First-principles data

r²SCAN+rVV10 run on tetragonal Ni3AgAl4(1 1 0) surface [P4/mmm, No. 123], slab thickness = 10.2 Å finished: density of states within about 0.2 eV of the Fermi level = 0.375 states/eV per atom